DFT results

wurtzite AlN (space group P63mc), Zn on Al's site next to Zr on Al's site, charge +1, spin 1/2, about Cs symmetry, nucleus: N with 3 Al at 1.90 Å and 1 Zn at 2.18 Å, with the most spin by PBEsol on HSE06 geometries -> isotropic part of the nitrogen-14 hyperfine tensor 10.2 MHz, nitrogen-14 anisotropic hyperfine parameter (A∥ − a)/2 18.8 MHz, ¹⁴N quadrupole coupling constant e²qQ/h 3.78 MHz, net unpaired spin inside the atomic Voronoi polyhedron 0.397 electrons
NiCl2 at Ni-terminated Ni2Si(100) (δ phase, b < a < c axis convention) precovered by 3.8 N(CH3)2 per nm², surface cell area 1.05 nm² by rev-vdW-DF2 (remark: the surface itself rearranges; the layer rearranges into a higher form than its reference, and a lower one may exist) -> net adsorbate charge (Bader partitioning of the electron density) -0.94 e, change in work function due to adsorption 0.28 eV, largest harmonic frequency of the adsorbed species 254 cm⁻¹
monoclinic ZrO2 (space group P21/c), N on O's site next to N on O's site, charge -1, spin 1/2, on the O site with 4 Zr at a mean 2.21 Å and the O site with 4 Zr at a mean 2.21 Å, about Ci symmetry, nucleus: O with 4 Zr at 2.15 to 2.30 Å, 2.79 Å from the atom with the most spin, mean of 2 alike by DD-PBE0 on HSE06 geometries (remark: this charge is never the stable one) -> a_iso(¹⁷O) -3.25 MHz, axial component of the ¹⁷O hyperfine tensor, (A∥ − A_iso)/2 -2.42 MHz, net unpaired spin inside the atomic Voronoi polyhedron 0.014 electrons
Ta on Hf's site near the interface of monoclinic HfO2(001) on amorphous SiO2, d = 1.0 Å from interface 2 into the monoclinic HfO2 layer, site with 7 O nearest neighbours by TASK (remark: one site in one model; the same calculation in HSE06 missed its lab check) -> ε(+1/0) − E_VBM (monoclinic HfO2) 4.72 eV, ε(0/-1) − E_VBM (monoclinic HfO2) 5.29 eV
CoSi (space group P213), free-standing 1.75 nm thick (100) film, 32 atomic layers, both faces Co/Si-terminated and cut 0.87 Å above the next Co/Si layer, with 5.2 H atoms/nm² adsorbed in an ordered layer on the top face, 300 K, current along the more conductive in-plane <100> axis, by projection on atomic spheres by DFT-r2SCAN (remark: magnetic here, unlike the bulk, perhaps spuriously; functionals differ widely on its moments) -> fraction of the ballistic conductance carried by the adsorbed H atoms 0.1 %, ballistic conductance projected onto layer 1 from the top (Co), normalised to the total 4.6 %, ballistic conductance projected onto layer 2 from the top (Si), normalised to the total 0.6 %, ballistic conductance projected onto layer 3 from the top (Si), normalised to the total 1.3 %, ballistic conductance projected onto layer 4 from the top (Co), normalised to the total 8.7 %, ballistic conductance projected onto layer 5 from the top (Co), normalised to the total 6.5 %
metathesis reaction HfH3Cl + BH3 → HfH4 + BH2Cl in the gas phase by ωB97X-D3(BJ) -> Hf–Cl bond distance (reacting bond, first reactant) 2.32 Å, MBO(Hf–Cl) for the reacting bond in the first reactant 1.15, Hirshfeld charge q_Hf in reactant 1 0.72 e, r(B-H) for the reacting bond of reactant 2 1.20 Å, MBO of the reacting B–H bond in reactant 2 0.98, Hirshfeld atomic charge q(B) in the second reactant 0.18 e
Ru54Mo36N10 as a non-crystalline solid, quenched from the melt by DFT-PBEsol (remark: a learned potential made the glass) -> electronic DOS N(εF) per atom 0.81 states/(eV atom)
initially bare Si0.5Ge0.5(100), with buckled dimers (p(2×2)), after adsorbing 9.8 H per nm², removal of one surface atom as GeH2(g), 1.23 nm² cell by HSE06//r²SCAN+rVV10 (remark: not checked against measurements; a rebuilt layer, which a real surface needn't reach; an upper bound; one random arrangement of the alloy) -> lowest removal energy found among the sites, with any ligands supplied by the surface 3.69 eV
β-Si3N4(0001) with 6.0 NH2 and 6.0 NH per nm², Hf atom (in a molecule with no bond to the surface; bonded to 3 N and 5 C) of intact adsorbed HfCp(NMe2)3, coverage 0.67 per nm² by HSE06 ΔSCF on r²SCAN+rVV10 geometries (remark: its lab check passed, but had no case like this; its calibration, in a metal, may not carry over; less sure for a transition metal in a compound) -> EB(Hf 4f7/2) (adsorbate-free surface E_vac = 0, calibrated to one experimental line) 19.68 eV
AlN (P63mc) with O on 2.78% of the N sites (1.3×10²¹ cm⁻³), periodic array of neutral dopants, at the undoped r2SCAN lattice, no spin-orbit coupling by DFT-r2SCAN (remark: not checked against measurements) -> EF − EC (rigid-band approximation, undoped host at the same electron concentration) 0.860 eV, rigid-band density of states at the Fermi level of the undoped host at the same electron concentration 8.8e+21 per eV per cm³
4H-carborundum (space group #186), defect pair of substitutional F on the C site and substitutional vanadium on the Si site, 4H polytype, charge +1, spin 3/2, on the hexagonal site of C and the quasi-cubic site of Si, about C1 symmetry, nucleus: Si with 4 C at 1.86 to 1.89 Å, 3.12 Å from the atom with the most spin by PBEsol on HSE06 geometries (remark: this charge is never the stable one; a state with opposed spins is lower; the ground state is unsure; the isotropic part lacks core polarization) -> Si-29 contact hyperfine constant -12.5 MHz, ²⁹Si anisotropic hyperfine parameter b (with A∥ = a + 2b) -0.63 MHz
interstitial oxygen in amorphous indium gallium zinc oxide (In:Ga:Zn = 10:1:1), at a site where it rests at charge 0 as a peroxide ion, with O bonded to Ga at 1.86 Å, In at 2.40 Å, and O bonded to Zn at 2.19 Å, In at 2.20 Å, In at 2.22 Å, Fermi level at the conduction band minimum, against ½O2 by HISS (remark: a learned potential made the glass; not checked against measurements, and a related check on crystals missed; one site in one model; a lower form exists) -> ΔEf (charge -2) -1.86 eV